Relaxed structures from a DFT study of these cases:
- a Si dangling bond (backed by three C) with added S near the interface of nitrided SiO2 on the polar faces of 4H-SiC
- a Si dangling bond (backed by three C) near the interface of nitrided SiO2 on the polar faces of 4H-SiC

They can include metastable forms and reference structures, such as a clean host or a free molecule. Learned potentials proposed many of the starting structures, and made any amorphous part.

A periodic cell (C83H2N13O62SSi122, charge +1, net moment 2 μB), relaxed in r2SCAN:
283
Lattice="11.0972 0 0 -0.4268 11.089 0 -0.4669 -0.38 26.8402" pbc="T T T"
C 7.987 0.704 0.546
C 2.028 2.058 0.713
C 3.288 7.286 0.688
C 0.213 7.947 0.68
C 10.132 2.939 0.795
C 6.343 6.514 0.752
N 5.007 1.378 0.924
C 1.218 5.057 0.863
N 8.377 8.787 0.886
N 5.407 9.568 0.865
N 2.452 10.251 0.941
N 10.545 10.971 0.897
N 7.096 3.608 0.971
N 4.195 4.284 0.973
N 9.252 5.824 1.006
Si 7.106 10.01 1.247
Si 9.73 1.137 1.303
Si 6.682 1.903 1.347
Si 5.03 7.855 1.273
Si 1.997 8.554 1.326
Si 10.049 9.29 1.287
Si 1.578 0.326 1.355
Si 3.758 2.588 1.356
Si 0.766 3.331 1.421
Si 8.779 4.135 1.424
Si 5.843 4.776 1.431
Si 2.947 5.514 1.422
Si 8.052 7.077 1.397
Si 4.141 10.759 1.355
Si -0.155 6.249 1.46
C 1.579 0.379 3.248
C 9.685 1.135 3.211
C 6.71 1.858 3.241
C 4.994 7.773 3.194
C 1.994 8.497 3.226
C 10.127 9.239 3.206
C 7.13 10.03 3.182
C 4.143 10.735 3.247
C 3.713 2.592 3.257
C 0.747 3.335 3.291
C 8.832 4.089 3.296
C 5.856 4.829 3.301
C 2.883 5.565 3.293
C -0.118 6.288 3.315
C 7.98 7.058 3.276
Si 8.838 10.489 3.839
Si 6.277 0.142 3.872
Si 3.287 0.871 3.886
Si 0.3 1.607 3.879
Si 8.407 2.355 3.883
Si 5.426 3.091 3.894
Si 2.454 3.83 3.908
Si 10.547 4.562 3.917
Si 7.557 5.33 3.915
Si 4.583 6.064 3.9
Si 1.591 6.788 3.903
Si 9.691 7.54 3.899
Si 6.7 8.3 3.853
Si 3.711 9.009 3.858
Si 0.722 9.741 3.867
C 8.836 10.482 5.749
C 6.275 0.14 5.777
C 3.289 0.875 5.784
C 0.3 1.609 5.774
C 8.411 2.353 5.78
C 5.431 3.095 5.786
C 2.447 3.836 5.795
C 10.548 4.571 5.799
C 7.556 5.326 5.8
C 4.579 6.065 5.791
C 1.587 6.793 5.796
C 9.687 7.539 5.789
C 6.694 8.284 5.766
C 3.71 9.006 5.769
C 0.727 9.738 5.769
Si 1.582 0.372 6.393
Si 9.691 1.111 6.386
Si 6.707 1.861 6.409
Si 3.727 2.601 6.407
Si 0.736 3.337 6.403
Si 8.834 4.085 6.401
Si 5.852 4.825 6.416
Si 2.876 5.564 6.411
Si -0.128 6.305 6.405
Si 7.978 7.05 6.411
Si 4.994 7.785 6.411
Si 2.008 8.514 6.416
Si 10.118 9.259 6.404
Si 7.129 10 6.398
Si 4.141 10.731 6.406
C 1.581 0.37 8.277
C 9.688 1.11 8.268
C 6.702 1.869 8.303
C 3.729 2.609 8.289
C 0.734 3.343 8.287
C 8.824 4.095 8.278
C 5.844 4.827 8.308
C 2.874 5.567 8.293
C -0.137 6.314 8.286
C 7.977 7.05 8.308
C 4.989 7.783 8.306
C 2.002 8.517 8.318
C 10.116 9.266 8.301
C 7.124 10.001 8.296
C 4.136 10.733 8.306
Si -0.118 -0.101 8.931
Si 7.986 0.635 8.925
Si 4.995 1.371 8.937
Si 2.032 2.084 8.887
Si 10.093 2.843 8.864
Si 7.129 3.598 8.934
Si 4.142 4.331 8.947
Si 1.161 5.1 8.891
Si 9.265 5.81 8.931
Si 6.27 6.551 8.94
Si 0.289 8.026 8.95
Si 8.411 8.776 8.933
Si 5.417 9.501 8.939
Si 3.285 7.284 8.953
Si 2.428 10.241 8.951
C 10.082 2.847 10.715
C -0.116 -0.089 10.84
C 7.984 0.648 10.823
C 4.987 1.375 10.833
C 2.039 2.076 10.751
C 7.133 3.608 10.831
C 1.159 5.118 10.755
C 9.267 5.81 10.837
C 6.269 6.553 10.839
C 8.409 8.787 10.829
C 5.408 9.494 10.841
C 4.141 4.337 10.858
C 3.272 7.279 10.863
C 0.273 8.026 10.861
C 2.418 10.238 10.865
Si 0.726 3.345 11.157
Si 9.704 1.157 11.436
Si 6.693 1.883 11.442
Si 8.86 4.073 11.443
Si 7.982 7.056 11.436
Si 7.116 10.015 11.437
Si 1.582 0.403 11.506
Si 3.697 2.609 11.467
Si 5.857 4.83 11.485
Si 2.838 5.549 11.496
Si -0.128 6.288 11.497
Si 4.977 7.762 11.485
Si 1.976 8.506 11.491
Si 10.11 9.289 11.48
Si 4.132 10.737 11.463
C 0.729 3.341 12.882
C 9.722 1.188 13.334
C 6.68 1.899 13.312
C 7.988 7.067 13.309
C 7.111 10.036 13.32
C 3.681 2.619 13.376
C 8.897 4.06 13.361
C 5.897 4.841 13.402
C 2.818 5.513 13.434
C 4.952 7.734 13.415
C 1.957 8.496 13.376
C 10.101 9.319 13.395
C 4.13 10.723 13.354
C 1.584 0.423 13.498
C -0.138 6.264 13.459
Si 6.246 0.174 13.946
Si 0.354 1.85 13.907
Si 8.4 2.371 13.938
Si 2.206 3.745 13.9
Si -0.379 4.391 13.917
Si 7.653 5.333 13.941
Si 6.685 8.291 13.926
Si 3.668 9 13.934
Si 8.803 10.574 13.944
Si 3.325 0.897 14.016
Si 5.412 3.136 14.001
Si 9.662 7.593 13.975
Si 4.543 5.967 14.073
Si 1.563 6.744 14.096
Si 0.706 9.752 14.082
C 0.731 3.304 15.205
O 3.63 0.972 15.64
O 8.384 2.204 15.579
O 7.965 5.428 15.552
O 3.471 8.963 15.558
O 8.563 10.764 15.578
N 6.298 0.437 15.684
O 4.534 5.676 15.711
N 9.454 7.78 15.7
N 5.366 3.109 15.759
N 0.714 9.426 15.827
N 1.64 6.808 15.871
S 6.582 8.392 16.033
Si 7.922 0.765 16.21
Si 5.044 1.475 16.307
H 0.717 3.275 16.293
Si 2.123 8.451 16.311
Si 8.989 6.288 16.464
O 10.386 5.444 16.672
Si -0.638 8.782 16.724
Si 5.004 4.495 16.753
Si 0.625 6.256 17.187
O 6.13 5.15 17.726
O 0.022 7.679 17.725
O 7.899 0.842 17.788
O 3.908 3.927 17.845
O 8.278 6.671 17.834
O 2.585 8.442 17.834
O 9.737 9.685 17.849
O 4.903 1.517 17.921
O 1.166 5.653 18.609
Si 6.895 6.287 18.582
O 0.301 0.627 18.825
Si 3.997 2.589 18.775
O 5.984 7.611 18.785
O 2.518 1.986 18.991
Si 10.016 10.466 19.239
Si 7.621 0.365 19.303
Si 2.473 8.849 19.383
O 6.05 10.296 19.355
O 2.096 10.42 19.416
Si 1.728 0.733 19.594
O 9.016 -0.23 19.815
Si 5.546 8.8 19.797
O 7.438 5.727 19.985
Si 0.689 6.36 20.038
O 3.952 8.744 20.008
O 10.151 6.185 20.133
O 1.427 7.827 20.096
O 7.407 1.721 20.153
O 4.64 2.808 20.229
O -0.373 9.795 20.571
Si 8.825 5.483 20.788
O 8.959 3.858 20.91
O 1.399 0.862 21.189
O 6.207 8.417 21.21
Si 7.928 2.684 21.365
O 1.213 5.636 21.393
Si 5.138 2.606 21.753
Si 0.21 10.657 21.844
O 6.56 3.367 21.926
O 5.438 1.057 22.158
O 8.591 6.134 22.239
O 7.599 10.396 22.173
O 8.654 1.804 22.516
Si 6.606 9.19 22.554
O 10.527 0.007 22.8
O 3.991 3.11 22.759
O 1.275 9.892 22.799
Si 8.972 0.297 23.017
Si 1.307 5.772 22.997
O 5.319 9.808 23.302
O 2.361 6.914 23.439
Si 5.279 0.24 23.548
Si 7.739 6.598 23.511
O 7.346 8.152 23.5
O 1.838 4.365 23.558
O 6.405 5.691 23.668
O -0.086 6.125 23.729
O 3.717 0.226 23.877
Si 3.192 3.652 24.043
Si 2.041 10.348 24.16
O 8.611 -0.007 24.584
O 4.598 7.308 24.702
O 6.133 0.889 24.786
O 4.206 4.67 24.789
Si 5.303 5.85 24.828
O 8.644 6.511 24.828
Si 3.001 7.518 24.785
O 2.581 9.051 24.936
O 1.507 0.117 25.13
O 2.655 2.524 25.073
Si 10.141 6.042 25.09
O -0.052 2.144 25.204
O 8.275 2.366 25.345
Si 7.597 0.868 25.511
O 10.005 4.46 25.462
Si 1.427 1.643 25.674
Si 9.742 2.904 25.813
O 2.531 6.694 26.117
O -0.275 7.143 26.115
O 6.139 5.855 26.208
H 0.798 4.682 26.613

A periodic cell (C83H2N13O62SSi122, charge -1), relaxed in r2SCAN:
283
Lattice="11.0972 0 0 -0.4268 11.089 0 -0.4669 -0.38 26.8402" pbc="T T T"
C 7.982 0.707 0.547
C 2.024 2.061 0.713
C 3.282 7.29 0.692
C 0.204 7.949 0.68
C 10.128 2.941 0.796
C 6.337 6.517 0.752
N 5.001 1.38 0.922
C 1.213 5.06 0.863
N 8.37 8.789 0.883
N 5.401 9.569 0.863
N 2.445 10.252 0.939
N 10.539 10.973 0.894
N 7.09 3.61 0.968
N 4.189 4.286 0.97
N 9.246 5.825 1.001
Si 9.725 1.137 1.31
Si 5.023 7.855 1.279
Si 1.99 8.553 1.33
Si 10.041 9.29 1.293
Si 7.099 10.01 1.254
Si 1.572 0.326 1.36
Si 6.676 1.905 1.353
Si 3.754 2.59 1.363
Si 0.761 3.334 1.426
Si 8.773 4.137 1.429
Si 5.838 4.779 1.435
Si 2.941 5.517 1.427
Si 8.044 7.078 1.402
Si 4.134 10.76 1.361
Si -0.163 6.252 1.463
C 1.573 0.381 3.247
C 9.678 1.136 3.211
C 6.704 1.859 3.24
C 4.988 7.775 3.193
C 1.987 8.499 3.225
C 10.12 9.241 3.205
C 7.123 10.031 3.181
C 4.137 10.736 3.246
C 3.708 2.594 3.256
C 0.741 3.336 3.289
C 8.826 4.09 3.294
C 5.85 4.83 3.298
C 2.877 5.566 3.291
C -0.125 6.29 3.312
C 7.975 7.059 3.274
Si 8.832 10.489 3.845
Si 6.271 0.143 3.878
Si 3.281 0.872 3.891
Si 0.295 1.607 3.885
Si 8.402 2.356 3.889
Si 5.42 3.092 3.899
Si 2.448 3.831 3.913
Si 10.542 4.564 3.921
Si 7.551 5.331 3.92
Si 4.578 6.066 3.904
Si 1.585 6.789 3.907
Si 9.684 7.541 3.904
Si 6.694 8.3 3.859
Si 3.705 9.008 3.863
Si 0.716 9.741 3.872
C 8.829 10.483 5.748
C 6.269 0.141 5.776
C 3.283 0.876 5.782
C 0.294 1.61 5.772
C 8.405 2.354 5.779
C 5.425 3.097 5.784
C 2.441 3.837 5.792
C 10.542 4.572 5.796
C 7.551 5.327 5.798
C 4.574 6.066 5.788
C 1.581 6.793 5.793
C 9.681 7.54 5.787
C 6.688 8.285 5.764
C 3.704 9.007 5.767
C 0.719 9.739 5.767
Si 1.574 0.373 6.398
Si 9.683 1.113 6.393
Si 6.7 1.863 6.415
Si 3.721 2.603 6.411
Si 0.729 3.338 6.407
Si 8.826 4.087 6.407
Si 5.845 4.827 6.421
Si 2.869 5.566 6.414
Si -0.135 6.307 6.41
Si 7.972 7.053 6.418
Si 4.988 7.787 6.417
Si 2 8.517 6.419
Si 10.11 9.261 6.41
Si 7.122 10.001 6.405
Si 4.134 10.732 6.412
C 1.576 0.369 8.274
C 9.682 1.108 8.267
C 6.698 1.868 8.299
C 3.725 2.608 8.286
C 0.728 3.341 8.282
C 8.819 4.094 8.274
C 5.84 4.827 8.305
C 2.87 5.566 8.287
C -0.142 6.313 8.281
C 7.973 7.05 8.305
C 4.984 7.782 8.303
C 1.996 8.517 8.311
C 10.11 9.265 8.3
C 7.12 9.999 8.294
C 4.132 10.732 8.303
Si -0.125 -0.102 8.936
Si 7.978 0.634 8.934
Si 4.99 1.371 8.94
Si 2.026 2.083 8.889
Si 10.085 2.842 8.866
Si 7.122 3.598 8.938
Si 1.155 5.1 8.89
Si 9.258 5.811 8.936
Si 6.265 6.552 8.948
Si 8.403 8.776 8.944
Si 5.412 9.5 8.947
Si 4.137 4.333 8.95
Si 3.277 7.284 8.953
Si 0.283 8.027 8.952
Si 2.422 10.24 8.954
C 2.036 2.073 10.746
C 10.078 2.842 10.71
C 1.155 5.111 10.745
C -0.118 -0.093 10.838
C 7.979 0.641 10.822
C 4.984 1.373 10.83
C 7.128 3.605 10.828
C 9.26 5.808 10.832
C 6.265 6.552 10.836
C 3.263 7.276 10.846
C 8.404 8.784 10.831
C 5.405 9.491 10.838
C 4.138 4.336 10.855
C 0.268 8.023 10.854
C 2.415 10.235 10.861
Si 0.723 3.34 11.154
Si 9.698 1.15 11.439
Si 6.693 1.88 11.447
Si 8.856 4.071 11.442
Si 1.581 0.398 11.507
Si 3.697 2.607 11.467
Si 5.857 4.833 11.491
Si 2.834 5.55 11.492
Si -0.132 6.281 11.492
Si 7.976 7.057 11.46
Si 4.969 7.757 11.494
Si 1.973 8.501 11.49
Si 10.105 9.283 11.484
Si 7.11 10.006 11.465
Si 4.135 10.732 11.467
C 0.727 3.333 12.876
C 9.718 1.178 13.33
C 6.675 1.893 13.311
C 7.981 7.069 13.317
C 7.104 10.019 13.332
C 3.68 2.618 13.373
C 8.892 4.054 13.351
C 5.896 4.844 13.405
C 2.813 5.512 13.422
C -0.135 6.257 13.439
C 4.941 7.727 13.382
C 1.954 8.495 13.368
C 10.099 9.313 13.39
C 4.131 10.722 13.351
C 1.584 0.421 13.495
Si 0.348 1.843 13.899
Si 8.398 2.365 13.933
Si 2.205 3.747 13.89
Si -0.385 4.389 13.901
Si 7.659 5.345 13.943
Si 3.682 8.99 13.934
Si 8.789 10.557 13.946
Si 6.255 0.157 13.953
Si 3.33 0.892 14.012
Si 5.416 3.138 13.997
Si 9.658 7.582 13.968
Si 4.543 5.986 14.067
Si 1.56 6.745 14.081
Si 6.653 8.278 14.062
Si 0.702 9.748 14.078
C 0.727 3.303 15.194
O 8.007 5.386 15.549
O 3.416 9.017 15.541
O 3.632 0.982 15.637
O 8.386 2.198 15.574
O 8.595 10.78 15.581
N 6.302 0.453 15.685
O 4.46 5.636 15.693
N 9.553 7.733 15.683
N 5.364 3.111 15.758
N 0.704 9.45 15.832
N 1.632 6.821 15.862
S 6.45 8.32 16.054
Si 7.923 0.749 16.197
Si 5.057 1.475 16.294
H 0.709 3.28 16.282
Si 2.107 8.469 16.299
Si 8.998 6.293 16.446
Si 4.99 4.5 16.732
O 10.394 5.428 16.699
Si -0.638 8.766 16.71
Si 0.621 6.265 17.175
O 6.118 5.158 17.703
O 0.041 7.689 17.744
O 7.911 0.849 17.784
O 8.325 6.637 17.847
O 2.579 8.459 17.826
O 4.903 1.515 17.917
O 3.908 3.929 17.85
O 9.739 9.67 17.851
Si 6.906 6.299 18.53
O 1.177 5.661 18.607
O 0.302 0.624 18.825
Si 4.001 2.587 18.76
O 6 7.602 18.825
O 2.519 1.989 19
Si 10.013 10.458 19.224
Si 7.629 0.367 19.287
Si 2.478 8.853 19.37
O 6.055 10.306 19.382
O 2.099 10.425 19.439
Si 1.728 0.735 19.591
O 9.024 -0.219 19.82
Si 5.55 8.803 19.791
O 7.43 5.71 19.95
Si 0.691 6.373 20.018
O 3.953 8.753 20.004
O 10.153 6.194 20.138
O 1.437 7.835 20.106
O 7.412 1.721 20.152
O 4.639 2.798 20.227
O -0.378 9.795 20.572
Si 8.811 5.492 20.756
O 8.961 3.866 20.914
O 1.386 0.871 21.188
O 6.18 8.43 21.23
Si 7.931 2.689 21.354
O 1.212 5.644 21.383
Si 5.139 2.603 21.744
Si 0.203 10.662 21.835
O 6.561 3.363 21.927
O 5.438 1.057 22.165
O 8.568 6.146 22.212
O 7.595 10.4 22.18
O 8.656 1.811 22.514
Si 6.598 9.197 22.561
O 10.524 0.006 22.804
O 3.995 3.108 22.759
O 1.271 9.902 22.797
Si 8.97 0.305 23.015
Si 1.3 5.776 22.982
O 5.326 9.819 23.334
O 2.349 6.918 23.44
O 1.837 4.369 23.545
Si 7.73 6.6 23.491
O 7.343 8.156 23.506
Si 5.279 0.25 23.558
O 6.393 5.698 23.66
O -0.092 6.122 23.723
O 3.716 0.232 23.884
Si 3.188 3.655 24.034
Si 2.036 10.355 24.157
O 8.605 0.005 24.585
O 4.588 7.313 24.694
O 6.128 0.908 24.794
O 4.198 4.676 24.782
Si 5.296 5.857 24.825
O 8.636 6.497 24.808
Si 2.991 7.52 24.785
O 2.575 9.056 24.93
O 1.503 0.124 25.128
O 2.645 2.531 25.066
Si 10.134 6.042 25.085
O -0.057 2.146 25.204
O 8.272 2.374 25.346
Si 7.594 0.877 25.518
O 10.006 4.461 25.46
Si 1.422 1.647 25.678
Si 9.738 2.907 25.819
O 2.523 6.699 26.115
O -0.29 7.146 26.109
O 6.13 5.861 26.203
H 0.794 4.685 26.613

A periodic cell (C83H2N13O62SSi122, net moment 1 μB), relaxed in r2SCAN:
283
Lattice="11.0972 0 0 -0.4268 11.089 0 -0.4669 -0.38 26.8402" pbc="T T T"
C 7.982 0.706 0.548
C 2.024 2.06 0.714
C 3.284 7.29 0.694
C 0.207 7.949 0.684
C 10.128 2.941 0.797
C 6.338 6.517 0.754
N 5.001 1.38 0.923
C 1.213 5.06 0.865
N 8.371 8.789 0.885
N 5.402 9.569 0.865
N 2.446 10.252 0.941
N 10.54 10.973 0.897
N 7.091 3.61 0.97
N 4.19 4.287 0.972
N 9.248 5.826 1.004
Si 9.726 1.137 1.309
Si 5.024 7.855 1.279
Si 1.991 8.553 1.33
Si 10.043 9.291 1.292
Si 7.1 10.01 1.253
Si 1.573 0.326 1.36
Si 6.677 1.905 1.352
Si 3.754 2.591 1.361
Si 0.761 3.334 1.425
Si 8.774 4.138 1.428
Si 5.839 4.779 1.435
Si 2.942 5.517 1.426
Si 8.046 7.078 1.401
Si 4.135 10.76 1.36
Si -0.161 6.252 1.464
C 1.573 0.381 3.249
C 9.679 1.137 3.212
C 6.705 1.86 3.242
C 4.989 7.776 3.196
C 1.988 8.5 3.228
C 10.121 9.241 3.207
C 7.124 10.032 3.183
C 4.138 10.736 3.248
C 3.708 2.594 3.258
C 0.742 3.337 3.291
C 8.827 4.091 3.296
C 5.851 4.831 3.3
C 2.878 5.567 3.294
C -0.123 6.29 3.315
C 7.976 7.06 3.276
Si 8.833 10.49 3.843
Si 6.272 0.143 3.876
Si 3.282 0.873 3.889
Si 0.296 1.608 3.883
Si 8.402 2.356 3.887
Si 5.421 3.093 3.897
Si 2.449 3.832 3.911
Si 10.543 4.564 3.92
Si 7.552 5.332 3.919
Si 4.579 6.066 3.903
Si 1.587 6.79 3.906
Si 9.686 7.542 3.903
Si 6.695 8.301 3.857
Si 3.706 9.009 3.861
Si 0.717 9.741 3.871
C 6.27 0.142 5.778
C 3.284 0.878 5.784
C 0.295 1.611 5.775
C 8.406 2.355 5.781
C 5.426 3.098 5.786
C 2.442 3.838 5.795
C 10.543 4.573 5.799
C 7.552 5.328 5.8
C 4.574 6.068 5.791
C 1.582 6.795 5.796
C 9.683 7.541 5.79
C 6.689 8.286 5.766
C 3.705 9.008 5.77
C 0.721 9.74 5.77
C 8.831 10.484 5.75
Si 1.575 0.375 6.395
Si 9.684 1.114 6.389
Si 6.701 1.865 6.411
Si 3.721 2.605 6.408
Si 0.73 3.34 6.405
Si 8.827 4.088 6.403
Si 5.846 4.829 6.417
Si 2.87 5.567 6.412
Si -0.134 6.308 6.407
Si 7.973 7.054 6.413
Si 4.989 7.789 6.413
Si 2.002 8.518 6.417
Si 10.112 9.262 6.406
Si 7.123 10.003 6.401
Si 4.135 10.734 6.407
C 1.577 0.371 8.277
C 9.684 1.111 8.269
C 6.699 1.87 8.301
C 3.726 2.61 8.288
C 0.73 3.343 8.287
C 8.821 4.095 8.277
C 5.841 4.828 8.307
C 2.871 5.568 8.293
C -0.14 6.315 8.285
C 7.974 7.051 8.308
C 4.986 7.784 8.306
C 1.998 8.518 8.317
C 10.112 9.266 8.302
C 7.121 10.001 8.296
C 4.132 10.734 8.306
Si -0.124 -0.099 8.932
Si 7.98 0.638 8.926
Si 4.99 1.373 8.935
Si 2.027 2.086 8.886
Si 10.087 2.845 8.864
Si 7.123 3.6 8.932
Si 4.137 4.334 8.946
Si 1.156 5.102 8.889
Si 9.261 5.812 8.93
Si 6.265 6.553 8.941
Si 0.284 8.028 8.949
Si 8.405 8.778 8.935
Si 5.413 9.503 8.94
Si 3.28 7.286 8.952
Si 2.423 10.242 8.951
C 2.036 2.076 10.749
C 10.079 2.845 10.713
C -0.118 -0.091 10.84
C 7.981 0.647 10.821
C 4.985 1.375 10.832
C 7.129 3.608 10.828
C 1.156 5.115 10.753
C 9.263 5.809 10.834
C 6.266 6.554 10.839
C 8.406 8.786 10.83
C 5.406 9.495 10.841
C 4.138 4.337 10.857
C 3.269 7.279 10.861
C 0.27 8.026 10.86
C 2.415 10.238 10.864
Si 0.724 3.343 11.154
Si 9.701 1.154 11.434
Si 6.692 1.884 11.44
Si 8.857 4.071 11.438
Si 7.981 7.055 11.437
Si 7.114 10.015 11.442
Si 1.581 0.402 11.503
Si 3.696 2.608 11.463
Si 5.856 4.831 11.483
Si 2.836 5.549 11.492
Si -0.131 6.285 11.492
Si 4.975 7.763 11.484
Si 1.974 8.505 11.488
Si 10.108 9.287 11.479
Si 4.132 10.736 11.461
C 0.725 3.338 12.879
C 9.717 1.182 13.333
C 6.676 1.896 13.309
C 7.985 7.065 13.308
C 7.106 10.027 13.322
C 3.679 2.619 13.374
C 8.893 4.057 13.354
C 5.895 4.842 13.403
C 2.815 5.513 13.429
C 4.947 7.734 13.41
C 1.954 8.496 13.375
C 10.097 9.316 13.394
C 4.128 10.724 13.352
C 1.581 0.423 13.497
C -0.14 6.262 13.455
Si 6.247 0.173 13.946
Si 0.349 1.847 13.902
Si 8.397 2.367 13.933
Si 2.204 3.744 13.895
Si -0.384 4.389 13.908
Si 7.655 5.333 13.938
Si 6.684 8.287 13.943
Si 3.669 9 13.93
Si 8.795 10.568 13.942
Si 3.323 0.897 14.012
Si 5.412 3.136 13.995
Si 9.658 7.589 13.97
Si 4.54 5.969 14.068
Si 1.56 6.743 14.088
Si 0.701 9.752 14.076
C 0.727 3.303 15.2
O 7.985 5.403 15.548
O 3.625 0.976 15.638
O 8.383 2.199 15.575
O 3.463 8.968 15.555
O 8.558 10.759 15.579
N 6.291 0.443 15.684
O 4.506 5.667 15.707
N 9.463 7.771 15.696
N 5.359 3.112 15.756
N 0.708 9.431 15.827
N 1.636 6.811 15.868
S 6.522 8.307 16.028
Si 7.912 0.759 16.201
Si 5.046 1.475 16.298
H 0.71 3.275 16.289
Si 2.117 8.456 16.303
Si 8.991 6.283 16.456
Si 4.994 4.496 16.742
O 10.389 5.44 16.682
Si 10.455 8.776 16.717
Si 0.624 6.26 17.182
O 6.121 5.151 17.718
O 0.024 7.682 17.729
O 7.9 0.842 17.783
O 3.903 3.929 17.847
O 8.289 6.656 17.836
O 2.579 8.452 17.83
O 9.733 9.678 17.849
O 4.9 1.517 17.917
O 1.168 5.658 18.61
Si 6.896 6.285 18.564
O 0.303 0.622 18.82
Si 3.996 2.588 18.768
O 5.991 7.607 18.796
O 2.516 1.987 18.995
Si 10.013 10.463 19.232
Si 7.622 0.367 19.295
Si 2.473 8.851 19.378
O 6.052 10.297 19.365
O 2.099 10.422 19.429
Si 1.727 0.734 19.593
O 9.019 -0.221 19.814
Si 5.547 8.799 19.795
O 7.433 5.718 19.973
Si 0.687 6.365 20.032
O 3.952 8.743 20.003
O 10.148 6.187 20.134
O 1.428 7.83 20.098
O 7.405 1.722 20.15
O 4.638 2.804 20.227
O -0.377 9.795 20.57
Si 8.818 5.484 20.779
O 8.958 3.859 20.912
O 1.387 0.867 21.187
O 6.195 8.418 21.217
Si 7.925 2.684 21.36
O 1.208 5.641 21.391
Si 5.135 2.605 21.749
Si 0.203 10.659 21.841
O 6.557 3.366 21.924
O 5.437 1.058 22.159
O 8.579 6.138 22.23
O 7.596 10.393 22.173
O 8.65 1.803 22.513
Si 6.6 9.191 22.557
O 10.521 0.005 22.801
O 3.989 3.109 22.757
O 1.272 9.898 22.796
Si 8.966 0.297 23.017
Si 1.3 5.774 22.995
O 5.319 9.813 23.311
O 2.35 6.918 23.441
Si 7.732 6.596 23.506
O 7.342 8.152 23.502
Si 5.277 0.244 23.551
O 1.835 4.366 23.551
O 6.397 5.691 23.666
O -0.094 6.122 23.728
O 3.714 0.23 23.874
Si 3.187 3.653 24.04
Si 2.037 10.352 24.158
O 8.602 -0.006 24.584
O 4.591 7.31 24.69
O 6.129 0.895 24.788
O 4.2 4.672 24.784
Si 5.297 5.853 24.828
O 8.637 6.505 24.822
Si 2.995 7.519 24.787
O 2.579 9.055 24.93
O 1.503 0.121 25.127
O 2.647 2.525 25.069
Si 10.135 6.041 25.093
O -0.056 2.143 25.204
O 8.273 2.365 25.344
Si 7.593 0.87 25.517
O 10.002 4.459 25.46
Si 1.422 1.644 25.679
Si 9.738 2.904 25.818
O 2.528 6.698 26.116
O -0.284 7.144 26.114
O 6.131 5.861 26.206
H 0.793 4.685 26.615
